AsPdRh, film with its surfaces parallel to the (10-10) planes, ~11 Å thick, indexed on the ordered crystal's axes, outermost Pd replaced by Pt by HSE06 hybrid DFT -> calculated VBM–CBM gap 0.00 eV